DFT results

PBEsol predicts that Ta2O5 (Pmmn, no. 59) (+0.75% biaxial strain in the (001) plane) (remark: without LO-TO splitting) has a highest phonon wavenumber at q = 0 (without LO–TO splitting) of 963 cm^-1.